{"compound": "GaIr2Zn", "space_group": "Fm-3m", "system": "V_{Ga}[0], periodic cell with 32 atoms", "method": "r2SCAN", "remark": "doubtful", "density of states within about 0.4 eV of the Fermi level [states/eV per atom]": 0.405}
{"compound": "GeLa5Se4", "space_group": "I4/m", "method": "r2SCAN", "density of states within about 0.4 eV of the Fermi level [states/eV per atom]": 0.479}
{"compound": "CaFH2Rb", "space_group": "P4/mmm", "system": "Ba_{Rb}, substituted fraction x = 1/6", "method": "PBEsol", "remark": "doubtful", "net spin moment of the cell [μB]": 0.329, "largest spin moment on one atom [μB]": 0.006}
{"compound": "AuLa2OP2", "space_group": "C2/m", "system": "(110) face, 11.9 Å slab", "method": "HSEsol+SOC", "ionization potential [eV]": 3.09}